First-principles data

Si-site-doped SiGe (F-43m) with 3.7×10²⁰ Pb atoms per cm³ (1.56% of that sublattice), ordered alloy, periodic array of neutral dopants, at the undoped r2SCAN lattice, no spin-orbit coupling / TASK on r²SCAN geometries (remark: not checked against measurements) / ratio of free-carrier concentration in the host bands to dopant concentration 0.00
anatase TiO2 (I41/amd) doped with Ce on 3.12% of the Ti sites (9.1×10²⁰ cm⁻³), periodic array of neutral dopants, at the undoped r2SCAN lattice, no spin-orbit coupling / r2SCAN (remark: not checked against measurements) / ratio of free-carrier concentration in the host bands to dopant concentration 0.00
WSe2 (2H polytype, P63/mmc) containing 6.7×10²⁰ Fe atoms per cm³ on 4.17% of its W lattice sites, bulk layered crystal, periodic array of neutral dopants, at the undoped r2SCAN+rVV10 lattice, site symmetry -6m2, no spin-orbit coupling / TASK on r²SCAN+rVV10 geometries (remark: not checked against measurements; another form is close in energy, and other methods may prefer it; one dopant per cell can't show mixed charge states) / ratio of free-carrier concentration in the host bands to dopant concentration 0.00
anatase-phase TiO2 (space group I41/amd) with 6.25% of the Ti atoms replaced by Ce (1.8×10²¹ cm⁻³), periodic array of neutral dopants, at the undoped r2SCAN lattice, no spin-orbit coupling / LAK on r²SCAN geometries (remark: not checked against measurements) / ratio of free-carrier concentration in the host bands to dopant concentration 0.00
4H-SiC (P63mc) with Mg on 6.25% of the C sites (3.0×10²¹ cm⁻³), periodic array of neutral dopants, site beside 4 Si (quasi-cubic), at the undoped r2SCAN lattice, site symmetry 1, no spin-orbit coupling / TASK on r²SCAN geometries (remark: not checked against measurements; the structure may be peculiar to so small a cell; another form is close in energy, and other methods may prefer it; one dopant per cell can't show mixed charge states) / ratio of free-carrier concentration in the host bands to dopant concentration 0.00